Computed values

crystal; space group; method; cohesive energy including spin-orbit coupling [eV atom⁻¹]
I-WCu2S4; I-42m; r²SCAN+rVV10; 4.58
alumotantite (TaAlO4); -; r2SCAN; 6.95
Ca2Ta2O7; Fd-3m; r2SCAN; 6.86
pyrochlore La2Hf2O7; Fd-3m; r2SCAN; 7.45
TaCuS3; P2_1/m; r²SCAN+rVV10; 5.09